Calculated properties

Calculations on Ti(N(CH3)2)4/SiHCl3/H2 thermal ALD of Ti5Si3 on Si/Ti-terminated Ti5Si3(0001) (doses: 10 Pa for 2 s then 100 Pa for 10 s then 100 Pa for 10 s, with 5 s purges) with a mean-field microkinetic model on RPBE//rev-vdW-DF2 (worse than guessing on published processes) (remark: this model missed its lab check; the model has no sink for the precursor's carbon, so any that stays limits growth; some by-products' volatility is assumed; etching; that may be false, as this functional puts deposition too far uphill) yield a net Si GPC at 200 °C of -0.22 atoms/nm² and a net Ti GPC at 200 °C of -0.36 atoms/nm².
Calculations on an O atom (neighbours In at 2.07 Å (which has 5 O), In at 2.13 Å (6 O), In at 2.17 Å (5 O), In at 2.25 Å (5 O)) in amorphous In-Zn-O with In:Zn = 2:1 (no defects, quench #6, broadening = 1 eV, energy calibrated to expt. ZnO peak) with r2SCAN with a full core hole (remark: not checked against measurements; a learned potential made the glass) yield an O K-edge XAS peak cross-section (1st of 3 peaks) of 1.02 Mb, a σ_abs at O K-edge peak 2 of 3 of 0.78 Mb and an O K-edge XAS peak height (absolute cross section, 3rd of 3 peaks) of 0.42 Mb.
Calculations on the aqueous cleavage of the Si-C bond of SiF3-CH2SiH3 (a cluster model of SiC or SiCO) by water (helped by ethylenediamine) (extra explicit waters: 3, etchant: 1 M, mechanism: associative) with PBE0-D3(BJ)/SMD//B3LYP-D4 (remark: this method missed its lab check) yield a Gibbs free energy change from the separated reactants to the product complex at 25 °C of -108.0 kJ mol⁻¹.
With r2SCAN molecular dynamics, we obtain for one impact of a neutral 50 eV Ar atom on rearranged NH2/NH-functionalized a-Si3N4 surface (incident 55° off normal, on a line 1.34 Å from H 2.4 Å below the top and 1.36 Å from N 3.0 Å below the top, slab at 0 K, depth measured down from the highest host atom, negative above it) (remark: one trajectory, not a mean; a learned potential made the glass) a distance from the projectile to the nearest atom at 0.8 fs of 3.12 angstrom, a distance from the projectile to the nearest atom at 5 fs of 2.87 angstrom, a distance from the projectile to the nearest atom at 9.2 fs of 2.57 angstrom, a distance from the projectile to the nearest atom at 13.4 fs of 2.07 angstrom, a distance from the projectile to the nearest atom at 17.6 fs of 1.74 angstrom and a distance from the projectile to the nearest atom at 22 fs of 1.84 angstrom.
Calculations on the reaction O-SiH2(NEt2)* + O → O-SiH2(NEtCHMe)* + OH (hydrogen abstraction by a radical; following O-H* + SiH2(NEt2)2 → O-SiH2(NEt2)* + HNEt2; the grafted Si is bonded to one O of the surface) on α-cristobalite SiO2(101) with a single-silanol surface concentration of 4.9 × 10¹⁴ cm⁻² (simulation cell of area 1.63 nm²) with HSE06-D3(BJ)//r2SCAN+rVV10 yield a theoretical electronic gap of the thin slab model with its surface states prior to the reaction step of 6.03 eV, a slab HOMO energy vs. vacuum before reaction of -6.90 eV, a slab LUMO energy relative to vacuum before the reaction step of -0.88 eV, a theoretical final-state band gap E_g of the thin slab (with surface states, without any gas-phase product) of 2.73 eV, a top of the slab's occupied states referenced to vacuum after the step once any gaseous product has left of -4.34 eV and a slab LUMO energy relative to vacuum after the reaction step (any gaseous product removed) of -1.61 eV.
Calculations on CH3CH2OH* dissociation into CH3CHOH* + H* on the Ru(0001) surface at an acac coverage of 2.5 nm⁻² (1.59 nm² cell, acac: acetylacetonate) with rev-vdW-DF2 yield a length of the breaking C-H bond in the transition state of 1.62 angstrom, a modulus of the imaginary harmonic frequency of the transition structure on a rigid slab of 844 cm^-1, a net charge on the adsorbate at the saddle point (Bader partitioning) of -0.02 e and an E_ZPE(TS) − E_ZPE(IS) of -0.14 eV.
Calculations on a vanadium substitutional on Al in magnesium aluminium oxide spinel with DFT-HSE06 (remark: this method missed its lab check) yield a most positive stable charge state of 2 e and a lowest stable charge state of -1 e.
Calculations on a surface Ta atom (bonded to 5 N and H, and to C of the adsorbate; 0.6 Å below the adsorbate-free surface's top heavy atom) beside intact adsorbed GaEt3 on bare cubic TaN(100), distorted (coverage 0.65 per nm²) with RPBE ΔSCF on r2SCAN+rVV10 geometries (remark: its lab check passed, but had no case like this; the thin slab distorts; the surface is metastable, as it has a lower form; the slab is probably too thin, so it may be 0.4 eV off) yield a ΔE_B(Ta 4f7/2) relative to the substrate line of -0.11 eV.
Calculations on gaseous SiH3(NH2) (name: aminosilane) with binary-encounter-Bethe (BEB) theory on G0W0 levels//ωB97X-D3(BJ) (remark: not checked against measurements) yield a 100 eV total electron ionisation (EI) cross-section of 6.90 Å², a 200 eV total electron ionisation (EI) cross-section of 5.30 Å², a 500 eV total electron ionisation (EI) cross-section of 3.03 Å² and a 1000 eV total electron ionisation (EI) cross-section of 1.82 Å².
With DFT (LDA), we obtain for polar orthorhombic (Pca21) Hf0.5Zr0.5O2 with Er on 6.25% of the cation sites and compensating vacancies on 1.56% of the O sites (clamped to the polar phase's (111) plane at -2% biaxial strain, in its own lowest orientation, one quasi-random Hf15Zr15Er2O63 cell) (remark: not checked against measurements) an energy relative to the polar orthorhombic Pca2_1 film of -0.6 meV per formula unit.
Calculations on the reaction Hf(N(CH3)2)2(NH2)(Cp)* → Hf(N(CH3)2)2(Cp)* + NH2* on Hf/N-terminated HfN(100) with RPBE//rev-vdW-DF2 (remark: this method puts whole depositions too far uphill) yield a reaction energy E_rxn, non-interacting separate adsorbates of 0.12 eV.
Calculations on the reaction Nb-O + CH3OH → Nb-OCH3 + H-O of one molecule with one Nb-O bond in non-crystalline Nb2O5 (at a typical Nb–O–Nb linkage of 136°, breaking bond 1.83 Å, target Nb bonded to 5 O, leaving O to 2 Nb) with PBE0-D3(BJ) on r2SCAN+rVV10 geometries (remark: the same calculation in r2SCAN+rVV10 missed its lab check on reaction energies; a learned potential made the glass; other bonds change too; the search is unsure in glasses with a metal; the attacked bond doesn't fully break; includes a lasting rearrangement of the glass; the search may have missed a lower form) yield an energy of the product minus that of the free molecule plus the empty glass of 0.15 eV.